Simulation summary

(-111)-oriented monoclinic HfO2 after surface hydroxylation (2.3 × 10¹⁴ terminal and 2.3 × 10¹⁴ bridging OH groups/cm²), Hf atom (in C9H17HfN2O3; bonded to 2 N and 5 C, and to 2 O of the surface) of the adsorbed product of the step O-Hf(C5H5)(NMe2)2* + O3 → O-Hf(C5H5)(NMe2)(NMeCH2-OOOH)* (earlier: HfCp(NMe2)3 binds at O-H and loses NMe2 as HNMe2), coverage 0.76 per nm² by r2SCAN ΔSCF on r2SCAN+rVV10 geometries (remark: not checked against measurements; the product may have lower forms; less sure for a transition metal in a compound) -> binding-energy shift of the Hf 4f7/2 photoemission line relative to the Hf site bonded to 3 N and 5 C in the gas-phase HfCp(NMe2)3 precursor 0.76 eV, initial-state part of the Hf 4f7/2 shift (relative to Hf bonded to 3 N and 5 C in gaseous HfCp(NMe2)3) 1.71 eV, final-state (screening) part of the Hf 4f7/2 shift (relative to Hf bonded to 3 N and 5 C in gaseous HfCp(NMe2)3) -0.95 eV
a-SiO2 with CH3 bonded to surface Si at 4.1 groups/nm², Hf atom (bonded to 4 Br, and to 2 O of the surface) of intact adsorbed HfBr4, coverage 0.69 per nm² by HSE06 ΔSCF on r2SCAN+rVV10 geometries (remark: not checked against measurements; one small patch, and a learned potential made the glass; less sure for a transition metal in a compound) -> XPS chemical shift of Hf 4f7/2 vs. Hf bonded to 4 Br in HfBr4(g) -1.81 eV